PBEsol on HSE06 geometries gives the carbon-silicon pair (C_{N}–Si_{Al}) in wurtzite AlN [P6₃mc] (q = +1, S = 1/2, approximate Cs symmetry) a N↑ − N↓ summed over all Al atoms of 0.12 electrons, a N↑ − N↓ summed over all C atoms of 0.51 electrons, a N↑ − N↓ summed over all N atoms of 0.37 electrons and a N↑ − N↓ summed over all Si atoms of 0.01 electrons. PBEsol on HSE06 geometries gives the calcium-copper pair (Ca_{Al}–Cuᵢ) in sapphire (Al₂O₃) (-1 charge state, S = 1/2, symmetry close to C3) (remark: this charge is never the stable one) a N↑ − N↓ summed over all Al atoms of 0.31 electrons, a N↑ − N↓ summed over all Ca atoms of 0.00 electrons, a N↑ − N↓ summed over all Cu atoms of 0.19 electrons and a N↑ − N↓ summed over all O atoms of 0.49 electrons. DD-PBE0 on HSE06 geometries predicts that the aluminum-aluminum pair (Al_{Ge}–Al_{Ge}) in α-quartz GeO₂ (-1 charge state, S = 1/2, symmetry close to C1) has a N↑ − N↓ summed over all Al atoms of -0.01 electrons, a N↑ − N↓ summed over all Ge atoms of 0.00 electrons and a N↑ − N↓ summed over all O atoms of 1.01 electrons. r²SCAN on HSE06 geometries predicts that the aluminum-nitrogen pair (Al_{Zr}–N_{O}) in ordered Hf₀.₅Zr₀.₅O₂ [Pc] (ferroelectric orthorhombic phase with alternating (001) planes of Hf and Zr, q = +3, S = 1/2, at the O site neighboring 1 Hf and 2 Zr at 2.11 Å on average, near-C1 symmetry) has a N↑ − N↓ summed over all Al atoms of 0.01 electrons, a N↑ − N↓ summed over all Hf atoms of 0.02 electrons, a N↑ − N↓ summed over all N atoms of 0.56 electrons, a N↑ − N↓ summed over all O atoms of 0.40 electrons and a N↑ − N↓ summed over all Zr atoms of 0.00 electrons. DD-PBE0 on HSE06 geometries predicts that the aluminum-magnesium pair (Al_{Si}–Mg_{Si}) in beta-Si₃N₄ (0 charge state, S = 1/2, symmetry close to C1) has a N↑ − N↓ summed over all Al atoms of 0.00 electrons, a N↑ − N↓ summed over all Mg atoms of 0.00 electrons, a N↑ − N↓ summed over all N atoms of 1.01 electrons and a N↑ − N↓ summed over all Si atoms of -0.01 electrons. r²SCAN on HSE06 geometries predicts that Al on Ga's site next to interstitial F in wurtzite GaN [P63mc] (charge 0, spin 1/2, about Cs symmetry) (remark: this charge is never the stable one) has a N↑ − N↓ summed over all Al atoms of 0.00 electrons, a N↑ − N↓ summed over all F atoms of 0.08 electrons, a N↑ − N↓ summed over all Ga atoms of -0.01 electrons and a N↑ − N↓ summed over all N atoms of 0.93 electrons. DD-PBE0 on HSE06 geometries gives an aluminum substitutional on boron (Al_{B}) in h-BN [P6₃/mmc] (experimental lattice parameters, q = -1, S = 1/2, approximately Cs symmetry) (remark: this charge is never the stable one) a N↑ − N↓ summed over all Al atoms of 0.24 electrons, a N↑ − N↓ summed over all B atoms of 0.48 electrons and a N↑ − N↓ summed over all N atoms of 0.28 electrons.